Computed values

Mn2GeBr6 (space group C2/m, #12) by r2SCAN+SOC -> maximum atom-resolved spin moment 4.513 Bohr magnetons, max. abs. orbital moment on a single atom 0.006 Bohr magnetons